Calculated properties

[RPBE] Co (P63/mmc), Ti on Co's site at the basal ⟨a⟩ edge dislocation, Burgers vector 1/3⟨11-20⟩, line along ⟨1-100⟩, glide plane (0001), one defect per 8.7 Å of line: distance from Ti to its nearest atom (at the core) = 2.5 Å, Löwdin charge of Ti (at the core) = 0.15 e, Hirshfeld moment of Ti (at the core) = 0.73 μB, distance of its best site from the core's centre = 3.1 Å, excess Voronoi volume of its best site in the clean core = 6.3 %
[HSE06 on r2SCAN geometries] amorphous InGaZnO₄, In atom (neighbours O at 2.08, 2.16, 2.17, 2.20, 2.25 and 2.32 Å; nearest metal Ga at 2.97 Å; 4.4 Å from the defect) at an O vacancy holding two H (charge +1; as two H on metals; the missing O was bonded to 2 In, 1 Ga and 1 Zn; nearest metals Ga at 2.1 Å, In at 2.2 Å, Zn at 2.3 Å, In at 2.5 Å and Zn at 3.2 Å) (remark: a learned potential made the glass; the structure isn't a minimum in HSE06; this method's Ga and In couplings were 30 to 70% too small in two measured radicals; the isotropic part lacks core polarization; this form is never the stable one in HSE06): isotropic ¹¹⁵In hyperfine coupling = -51.5 MHz, principal ¹¹⁵In hyperfine value (smallest in size) = -37.1 MHz, principal ¹¹⁵In hyperfine value (middle in size) = -58.2 MHz, principal ¹¹⁵In hyperfine value (largest in size) = -59.3 MHz
[LDA on PBEsol geometries] cubic Rh (elemental rhodium) (No. 225), randomly placed P atoms on Rh sites, 12.0 per 100 lattice sites (remark: many defects may have changed form on relaxing): density of states at the Fermi level = 1.2 states/(eV atom)
[r2SCAN+rVV10] a-La₂Si₂O₇, reaction Si-O + H2O → Si-OH + H-O of one molecule with one Si-O bond, at one 1.59 Å bond picked as typical, with the attacked Si bonded to 4 O, and the leaving O to 1 Si and 2 La at angles of 95° and 119° to the bond (remark: a learned potential made the glass; the attacked bond doesn't fully break): calculated gap of the cell at Γ (at the transition state) = 4.51 eV, calculated gap of the cell at Γ (in the product) = 4.36 eV
[PBE0-D3(BJ)/SMD//B3LYP-D4 with no outer waters] the aqueous conversion of [MoO2(C2O4)(OH)(H2O)]⁻ (distorted octahedral, singlet, ligand bound by 2 carboxyl O) to [MoO2(C2O4)(OH)]⁻ (trigonal bipyramidal, singlet, ligand bound by 2 carboxyl O), balanced by liquid water; ligand, in any protonation state: oxalate (remark: not checked against measurements): standard Gibbs energy change at 25 °C = -4.5 kJ/mol
[r2SCAN ΔSCF on r2SCAN+rVV10 geometries] Ru(0001)-p(2×2)-O (θ = 1/4, hcp sites), C atom (bonded to 2 H, C and I) of intact adsorbed EtI, coverage 0.99 per nm² (remark: its lab check passed, but had no case like this): core-level C 1s binding energy (from the Fermi level, calibrated to one measured line) = 284.49 eV
[a collision-limit estimate on ωB97M(2)//PBE0-D3(BJ)] the gas-phase reaction WO2 → WO + O (remark: not checked against measurements; spin-orbit coupling is treated only roughly; a ground state's spin is unsure): log10 of an upper bound on the high-pressure rate constant in s⁻¹ (200 °C) = -57.1, log10 of an upper bound on the high-pressure rate constant in s⁻¹ (300 °C) = -44.3, log10 of an upper bound on the high-pressure rate constant in s⁻¹ (400 °C) = -35.3
[HSE06] monoclinic HfO2 (P21/c), Fe migration by the interstitial mechanism, path: the lowest for long-range travel, charge +3 (remark: a change of spin could lower the barrier; a rival form or path lies close; the supercell may bias an open shell's anisotropy; not checked against measurements): slope of the migration barrier with tensile biaxial strain in the (001) plane = 32 meV/%, slope of the migration barrier with tensile strain under uniaxial stress along [100] = 42 meV/%
[optB88-vdW//rev-vdW-DF2] elementary step CO₂* → CO* + O* at the Al/Sc-terminated (111) surface of Al₃Sc (remark: the same calculation in rev-vdW-DF2 missed its lab check): activation barrier from the adsorbed reactant = 0.32 eV, energy of the transition state relative to the gas-phase reactant = -1.03 eV
[rev-vdW-DF2] the reaction SiH* → H* + Si* on Si-terminated HfSi(210) (axes b < c < a): Si-H distance in the transition state (breaking bond) = 1.92 Å, magnitude of the transition state's imaginary frequency (rigid slab) = 303 cm-1, net Bader charge on the adsorbate in the transition state = -0.70 e, zero-point correction to the forward barrier = -0.08 eV
[HSE06] alpha-quartz silicon(IV) oxide, As-Al pair (As_Si–Al_Si), charge -1, spin 1/2, about C1 symmetry, nucleus: O with 1 Si at 1.61 Å and 1 As at 1.85 Å, 1.85 Å from the atom with the most spin (remark: this charge is never the stable one): isotropic ¹⁷O hyperfine coupling a = -138 MHz, axial ¹⁷O hyperfine coupling b (A∥ = a + 2b) = -36.8 MHz, quadrupole coupling eQVzz/h of ¹⁷O = -5.61 MHz, field-gradient asymmetry η = 0.77, net spin on the atom (in its Voronoi cell) = 0.217 electrons, net s spin on the atom (in its PAW sphere) = 0.017 electrons
[optB88-vdW//rev-vdW-DF2] Mo(NH)F₄* → MoNF₄* + H* on the Mo/N-terminated β-Mo₂N(001) surface (remark: this method puts whole depositions too far uphill): reaction energy (each species adsorbed separately) = 0.22 eV
[r2SCAN] amorphous 1:1:2 indium-gallium-zinc oxide, O atom (bonded to 2 Ga and 1 Zn; 3.50 Å from the defect) at an O vacancy holding two H (charge +2; as one H on metal and a hydroxyl; the missing O was bonded to 1 In and 3 Zn; nearest metals Zn at 2.0 Å, Zn at 2.0 Å, In at 2.1 Å, Zn at 2.4 Å and Zn at 3.6 Å) (remark: such values missed their lab check; a learned potential made the glass): quadrupole coupling C_Q of ¹⁷O = -3.88 MHz, field-gradient asymmetry η = 0.36
[r2SCAN] amorphous 2:1:1 indium-gallium-zinc oxide, In atom (neighbours O at 2.16, 2.17, 2.20, 2.21, 2.28 and 2.29 Å; nearest metal Zn at 3.09 Å; 4.8 Å from the defect) at an O vacancy (charge +1; the missing O was bonded to 1 Ga and 2 Zn; nearest metals Ga at 1.8 Å, Zn at 2.0 Å, Zn at 2.8 Å, Zn at 3.0 Å and Zn at 3.3 Å) (remark: not checked against measurements; a learned potential made the glass; this method's Ga and In couplings were 30 to 70% too small in two measured radicals; the isotropic part lacks core polarization; this form is never the stable one in HSE06): isotropic ¹¹⁵In hyperfine coupling = 31.8 MHz, principal ¹¹⁵In hyperfine value (smallest in size) = 30.1 MHz, principal ¹¹⁵In hyperfine value (middle in size) = 30.5 MHz, principal ¹¹⁵In hyperfine value (largest in size) = 34.8 MHz
[r2SCAN+rVV10] yttrium-doped zinc blende AlN, 4.17 at.% on the cation sublattice, stress-free, one quasi-random Al46Y2N48 cell: mean Bader charge of Al = 2.49 e, mean Bader charge of Y = 1.95 e, mean Bader charge of N = -2.47 e
[r2SCAN] amorphous Ga₂O₃, O atom (neighbours Ga at 1.84 Å (which has 5 O), Ga at 1.85 Å (3 O), Ga at 1.90 Å (5 O); 2.99 Å from the defect) at interstitial H (charge -1; as H on metal; nearest metals Ga at 1.5 Å, Ga at 2.7 Å, Ga at 2.9 Å, Ga at 3.1 Å and Ga at 3.4 Å) (remark: not checked against measurements; a learned potential made the glass; usually not the lowest form at this charge; without the cell's charged background, about 0.2 eV higher per unit of positive charge; with the core hole its sign may differ): initial-state O 1s binding-energy shift (relative to its element's mean in the defect-free film) = -0.17 eV, initial-state O 1s binding-energy shift (relative to the same atom without the defect) = -0.55 eV